When the 24 Zn atoms in non-crystalline InGaZnO₄ formed by cooling at 270 kelvin per picosecond (defect-free quenched configuration #6) is calculated with HSE06 on r2SCAN geometries (remark: such values missed their lab check; a learned potential made the glass), the average absolute nuclear quadrupole coupling constant C_Q of ⁶⁷Zn across all sites is 25.4 MHz, the average magnitude of C_Q(⁶⁷Zn) for the 19 Zn atoms bonded to 4 O is 24.9 MHz and the average magnitude of C_Q(⁶⁷Zn) for the 4 Zn atoms bonded to 5 O is 22.1 MHz.

We ran LAK on r2SCAN geometries on the 18 Zn atoms in amorphous In-Ga-Zn oxide (In:Ga:Zn = 2:1:1) (defect-free, quenched sample 3) (remark: such values missed their lab check; a learned potential made the glass) and found that its average absolute nuclear quadrupole coupling constant C_Q of ⁶⁷Zn across all sites is 23.1 MHz and its average magnitude of C_Q(⁶⁷Zn) for the 15 Zn atoms bonded to 4 O is 21.1 MHz.

We ran LAK on r2SCAN geometries on the 24 Zn atoms in In-Ga-Zn oxide (amorphous, 3:1:2 metal atomic ratio) (defect-free quenched configuration #1) (remark: such values missed their lab check; a learned potential made the glass) and found that its average absolute nuclear quadrupole coupling constant C_Q of ⁶⁷Zn across all sites is 19.3 MHz, its average magnitude of C_Q(⁶⁷Zn) for the 21 Zn atoms bonded to 4 O is 19.3 MHz and its average magnitude of C_Q(⁶⁷Zn) for the 3 Zn atoms bonded to 5 O is 19.1 MHz.

We ran LAK on r2SCAN geometries on the 24 Zn atoms in amorphous In-Ga-Zn oxide (In:Ga:Zn = 4:2:3) (defect-free, quenched sample 1) (remark: such values missed their lab check; a learned potential made the glass) and found that its average absolute nuclear quadrupole coupling constant C_Q of ⁶⁷Zn across all sites is 19.9 MHz, its average magnitude of C_Q(⁶⁷Zn) for the 18 Zn atoms bonded to 4 O is 19.8 MHz and its average magnitude of C_Q(⁶⁷Zn) for the 5 Zn atoms bonded to 5 O is 13.7 MHz.

We ran DFT (r2SCAN) on the 6 Zn atoms in In-Ga-Zn oxide (amorphous, 10:1:1 metal atomic ratio) (defect-free quenched configuration #2) (remark: such values missed their lab check; a learned potential made the glass) and found that its average absolute nuclear quadrupole coupling constant C_Q of ⁶⁷Zn across all sites is 23.4 MHz and its average magnitude of C_Q(⁶⁷Zn) for the 4 Zn atoms bonded to 4 O is 23.6 MHz.